Computed values

Calculations on interstitial B next to a vacancy of Ti in TiSi2 (Fddd) (in a hole beside the vacant site, with a the shortest axis and c the longest) with RPBE (remark: not checked against measurements) yield a formation energy relative to that of off-center B on Ti's site of -0.84 eV, a formation energy above that of the most favorable B site, at the Ti-rich extreme where the formation energy of a native defect falls to zero of 3.51 eV, a formation energy above that of the most favorable B site, at the Si-rich extreme where the formation energy of a native defect falls to zero of 0.14 eV and a formation energy above that of the most favorable B site, for chemical potentials at the middle of their allowed range of 1.82 eV.